Computed values

## monoclinic W18Hg5O54 [Cm, monoclinic]
HSE06 results
total magnetic moment per atom: 0.0 Bohr magnetons per atom

## La7B [P2/m]
r²SCAN results
remark: the magnetic order is undecided
total magnetic moment per atom: 0.0 Bohr magnetons per atom

## InTa3N6 [Pna21]
r²SCAN results
total magnetic moment per atom: 0.0 Bohr magnetons per atom

## monoclinic Mn4Se3O12Te [Pm, monoclinic]
r2SCAN+U results
total magnetic moment per atom: 0.0 Bohr magnetons per atom

## MgNi2Bi [Cmcm]
r2SCAN+rVV10 results
remark: the magnetic order is undecided
total magnetic moment per atom: 0.0 Bohr magnetons per atom

## tetragonal Cd3CuO4 [P-4m2, tetragonal]
r2SCAN+U results
total magnetic moment per atom: 0.0 Bohr magnetons per atom

## monoclinic FeLaPbSrO6 [P21, monoclinic]
r2SCAN+U results
total magnetic moment per atom: 0.0 Bohr magnetons per atom

## orthorhombic In2CuSi2N5 [Cmc21, orthorhombic]
r2SCAN+rVV10 results
total magnetic moment per atom: 0.0 Bohr magnetons per atom

## triclinic Ti2CuSbO6 [P1, triclinic]
r2SCAN+rVV10 results
total magnetic moment per atom: 0.0 Bohr magnetons per atom

## monoclinic Fe3WP2 [P21/m, monoclinic]
r²SCAN results
total magnetic moment per atom: 0.0 Bohr magnetons per atom

## tetragonal NiZnLa2S5 [P4/ncc, tetragonal]
r2SCAN+rVV10 results
total magnetic moment per atom: 0.0 Bohr magnetons per atom

## Ti4Mn2InSn [P-4m2]
r²SCAN results
total magnetic moment per atom: 0.1 Bohr magnetons per atom